According to DFT-r2SCAN, HfZrIr4Zn2 in P4/mmm has a n(Zn 3d) per atom summed over filled states of 10 and an E_F-referenced center of mass of the occupied Zn 3d partial DOS of -7.49 eV.
According to DFT-r2SCAN, K2BaCd2O4 in No. 12 has a n(K 3p) per atom summed over filled states of 6.0, a centroid of the occupied K 3p PDOS (E_VBM = 0) of -12.58 eV, a n(Ba 5p) per atom summed over filled states of 5.9, a centroid of the occupied Ba 5p PDOS (E_VBM = 0) of -10.58 eV, a n(Cd 4d) per atom summed over filled states of 9.9 and a centroid of the occupied Cd 4d PDOS (E_VBM = 0) of -6.92 eV.
At the r2SCAN+rVV10 level, BaAgSn2Se6 in C2/c shows a n(Ag 4d) per atom summed over filled states of 9.6, an E_F-referenced center of mass of the occupied Ag 4d partial DOS of -4.14 eV, a n(Ba 5p) per atom summed over filled states of 6.0, an E_F-referenced center of mass of the occupied Ba 5p partial DOS of -12.98 eV, a n(Sn 5s) per atom summed over filled states of 1.3 and an E_F-referenced center of mass of the occupied Sn 5s partial DOS of -8.10 eV.
According to DFT-r2SCAN, MgTi2CoIr2Al2 in No. 115 has a n(Ti 3d) per atom summed over filled states of 3.0, an E_F-referenced center of mass of the occupied Ti 3d partial DOS of -2.26 eV, a n(Co 3d) per atom summed over filled states of 7.8, an E_F-referenced center of mass of the occupied Co 3d partial DOS of -2.25 eV, a n(Ir 5d) per atom summed over filled states of 8.1 and an E_F-referenced center of mass of the occupied Ir 5d partial DOS of -3.34 eV.